Calculated properties

Task: estimate the optB88-vdW result for the (11-20) surface of BaSn2Te3 (P-3m1) (9.2 Å film).
Answer: CBM depth below vacuum 3.0 eV

Q: What does MS0 give for the point defect Hᵢ⁰ in Sc₄Sb₃Se (Cmmm, No. 65) (supercell size: 32 atoms, reference: pure elements) (remark: doubtful: it includes the strain energy of another functional's geometry)?
A: The defect formation enthalpy ΔHf is 0.5 eV.

Q: What does r²SCAN give for the point defect Nᵢ⁰ in Sc₄GeSe₃ (I4/mmm, No. 139) (supercell size: 32 atoms, reference: pure elements)?
A: The defect formation enthalpy ΔHf is 0.0 eV.

Task: estimate the LDA result for a neutral Hg-on-Cu antisite in AgCuHgSnTe4 (I-4) (32-atom cell).
Answer: calculated electronic gap between occupied and empty levels 0.000 eV

Task: estimate the N12 result for La₄NiPt₅Mn₂Si₈ (Fmm2, No. 42) (remark: doubtful: it includes the strain energy of another functional's geometry).
Answer: enthalpy of mixing ΔH_mix from the P4̄m2 end members La₂Ni₃MnSi₄ and La₂Pt₃MnSi₄ -9.207 meV/atom

Q: What does HSE06 give for a (101̄0)-oriented Hf₂CuZn₆ surface (P3̄m1, No. 164) (thickness t = 9.2 Å) (remark: doubtful: it includes the strain energy of another functional's geometry)?
A: The surface formation energy is 1.4 J/m².

Q: What does GAM give for a (100)-oriented CdHg₄STe₄ surface (Imm2, No. 44) (thickness t = 4.5 Å)?
A: The CBM depth below vacuum is 3.7 eV.

Task: estimate the rev-vdW-DF2 result for the point defect Sb_Se in Nb₃WSeTe₇ (Cm, No. 8) (substitution level 1/4) (remark: doubtful: it includes the strain energy of another functional's geometry).
Answer: energy of substitution 1.4 eV